Simulation summary

compound; space group; case; functional; remark; result
Sr9Pb3O2; P-3m1; -; r²SCAN; -; "elastic shear modulus 31 GPa; Young's modulus E 73 GPa"
SnNiTh; F4̄3m; -; derived from AMSET without the carriers' screening of phonons (r²SCAN's bands fitted to HSE06's, with spin-orbit coupling), and from the phonons' Boltzmann equation (r²SCAN+rVV10); -; p-type zT_max at 300 K using the computed κ_lat 0.236
Rh₃Zr₂Ca; P4/mmm; -; r²SCAN; -; "density ρ 7.84 g cm⁻³; ΔE vs. competing phases 1 meV atom⁻¹; cohesive energy 5.74 eV atom⁻¹; total density of states (TDOS) at EF 0.52 per eV per atom"
WZnN₂; P6₃/mmc; -; r²SCAN; -; largest principal value of the r2SCAN BTE lattice thermal conductivity tensor at 300 K 22.62 W m-1 K-1
TiMnMgS₄; Imma; -; r²SCAN; -; enthalpy of formation -1.37 eV atom⁻¹
W₂SrO₆; C2/m; (1 1 1̄)-oriented surface; r²SCAN; -; valence band maximum below the vacuum level 5.04 eV
AlPd₆V; P4/mmm; gap: HSE06, wavelength: 365, period: 100, width: 30, height: 150; PBEsol, with independent particles; -; "thin-film refractive index (n) at λ = 365 nm 1.73; imaginary part of the film's refractive index at 365 nm 3.39"
Sb₁₆Te₃; R3̄m; -; Meep, on r²SCAN+rVV10; -; "WGP extinction ratio at 248 nm 15.3 dB; wire grid polarizer transmission (248 nm) 41 %"
Zn₃NaRbO₄; Cm; -; ensemble Monte Carlo (on r²SCAN's valleys corrected by HSE06); -; "maximum electron drift velocity (T = 600 K) 1.637 10⁷ cm/s; field required for 90% of maximum electron velocity at 600 K 340 kV/cm; μe along the field (Monte Carlo, 600 K) 50 cm2/V·s; electric field at peak electron drift velocity at 600 K 460 kV/cm; mean electron energy ⟨E⟩ (F = 100 kV/cm, T = 600 K) 0.090 eV; mean electron velocity over the first 50 nm of travel (E = 100 kV/cm, T = 600 K) 0.46 10⁷ cm/s"
SnTi₃Ca₄Si₄O₂₀; P1̄; -; r²SCAN; -; magnetic moment 0.00 μB per atom
SnLuSbO₆; P312; -; r²SCAN, harmonic; -; "min. optical phonon freq. at Γ (DFT-r2SCAN, neg. if imag.) 124 1/cm; highest Γ-point phonon frequency without LO-TO splitting (r2SCAN) 684 1/cm; minimum r2SCAN phonon frequency at cell-doubling zone-boundary points (negative if imaginary) 58 1/cm; frequency of the leading phonon instability in r²SCAN (negative, 0 if no mode is unstable) 0 1/cm; upper limit of the r2SCAN phonon spectrum 699 1/cm; avg. phonon freq. (DFT, r2SCAN) 374 1/cm"
potassium scandium double tungstate; C2/m; -; r²SCAN; -; calculated Kane energy EP of the lowest direct interband transition 0.07 eV
FeMn₄Ge₃; P3̄1m; -; r²SCAN, for the best-conducting or the mean polarisation; above a zero of ε1 at 0.65 eV that is too damped to count; ħω_p of the lowest plasmon (most conductive polarisation or polarisation average) 18.60 eV
VOF2; Cc; -; HSE06; without scattering by spins; "phonon thermal conductivity along a at 300 K from the BTE with HSE06 force constants 6.52 W m-1 K-1; lattice thermal conductivity κb at 300 K from HSE06 BTE calculations 5.05 W m-1 K-1; phonon thermal conductivity along c at 300 K from Boltzmann transport calculations with the HSE06 hybrid functional 6.83 W m-1 K-1; isotopically pure mean κL at 300 K (HSE06, BTE) 6.38 W m-1 K-1; lattice thermal conductivity (LTC) along the highest-LTC direction, HSE06-BTE, 300 K 7.70 W m-1 K-1"
Ta₅Ge₃B; P6₃/mcm; -; r²SCAN+rVV10; -; "spectral width of the hyperbolic region 0.00 eV; CIELAB chroma C*ab 4; L* 78; a* (CIE 1976 L*a*b*) 0.00; b* component in CIE L*a*b* color space 4; smallest principal value of ħω_p 3.44 eV"
GdSnTe; P4/nmm; -; r²SCAN+rVV10; "without scattering by electrons or spins; metallic, and in good metals electrons carry most of the heat; the lattice part leaves out scattering by electrons, so may be too high"; "κL along a at 300 K (BTE, r2SCAN) 6.15 W m-1 K-1; lattice thermal conductivity along the b axis at 300 K (BTE, r2SCAN) 6.15 W m-1 K-1; lattice thermal conductivity along [001] at 300 K obtained by solving the BTE with r2SCAN force constants 2.77 W m-1 K-1; κL (avg., isotopically pure, 300 K, r2SCAN-BTE) 5.15 W m-1 K-1; largest principal value of the r2SCAN BTE lattice thermal conductivity tensor at 300 K 6.15 W m-1 K-1"
Ta₂SnSe₄; Imm2; -; r²SCAN; -; enthalpy of formation -0.75 eV atom⁻¹
TaY₃O₇; C222₁; -; r²SCAN; -; "density ρ 6.35 g cm⁻³; ΔE vs. competing phases -12 meV atom⁻¹; cohesive energy 7.37 eV atom⁻¹"
KP; P212121; -; HSE06; -; calculated minimum vertical gap between the valence and conduction bands 1.82 eV
In₂Sc₃Se₆; C2/m; -; G0W0 from r²SCAN; -; "τe at 2 eV (G₀W₀) 7.8 fs; hot-electron inelastic mean free path at 2 eV calculated with G0W0 1.7 nm; hot-electron inelastic mean free path at 5 eV calculated with G0W0 0.7 nm; G0W0 quasiparticle lifetime of holes 2 eV below the Fermi level 6.7 fs; G0W0 hole inelastic mean free path at 2 eV 1.4 nm"
ordered Mg₀.₁₂₅Cd₀.₈₇₅O; P3m1; -; AMSET without the carriers' screening of phonons (r²SCAN's bands fitted to HSE06's, with spin-orbit coupling); -; "relative contribution of polar optical phonons to electron scattering in the pure crystal at 900 K 86 %; n-type power factor anisotropy at 900 K (AMSET, best-axis peak over worst-axis value at the same doping) 1.0; maximum n-type power factor along the best axis at 900 K (AMSET) 4.3 μW/(cm K²); n-type electrical conductivity from AMSET at a carrier density of 10¹⁹ cm⁻³ and T = 900 K 51 S/cm; AMSET carrier mobility at an n-type doping level of 10¹⁹ cm⁻³ and T = 900 K 32 cm2/V·s"
ordered Mg₀.₂₅Cd₀.₂₅Zn₀.₅Te; I4̄; (1 0 3)-oriented surface; r²SCAN+rVV10; -; γ_surf 0.57 J/m²
MoY₃O₆; R3̄; -; Boltzmann equation in r²SCAN+U; without scattering by spins; "κL,max/κL,min at 300 K from the r²SCAN+U phonon BTE 1.18; κ_lat along the lowest-conductivity axis (T = 300 K, BTE, r²SCAN+U) 13.85 W m-1 K-1; average lattice thermal conductivity at 300 K (r2SCAN+U) 15.5 W m-1 K-1"
Sn₂MgO₃; Pnma; -; r²SCAN; -; atomic volume 15.7 A^3/atom